Computed values

When GdLaO$_{3}$ (P3m1) is calculated with GGA-PBEsol, the average volume per atom is 14.9 Å^3/atom.
We ran GGA-PBEsol on Mn$_{2}$SSe (R-3m) (+1.2% equibiaxial strain in (11-20)) (remark: not the ground state) and found that its average volume per atom is 16.6 Å^3/atom.